Simulation summary

r2SCAN+rVV10 run on tetragonal Ta2Te (space group P4/nmm) finished: mean atomic volume = 21.5 A^3/atom
r2SCAN+rVV10 run on tetragonal Ag4ZrSe4 (space group I-42m) (remark: without LO-TO splitting) finished: highest phonon wavenumber at q = 0 (without LO–TO splitting) = 269 cm⁻¹
r2SCAN+SOC run on monoclinic InSiS3 (space group C2/m), electron transport finished: peak thermoelectric power factor per relaxation time at 300 K = 12 ×10¹⁰ W/(m K² s), peak thermoelectric power factor per relaxation time at 600 K = 35 ×10¹⁰ W/(m K² s), peak thermoelectric power factor per relaxation time at 900 K = 57 ×10¹⁰ W/(m K² s)
DFT-r2SCAN run on tetragonal pentaniobium trisilicide (space group I4/mcm) finished: phonon cutoff frequency = 478 cm⁻¹, mean vibrational frequency = 253 cm⁻¹, Debye characteristic temperature from the first moment of the phonon spectrum = 486 K, widest phononic band gap = 41 cm⁻¹, ZPVE = 47.1 meV per atom, constant-volume specific heat capacity at 298 K = 0.317 kJ/(kg K)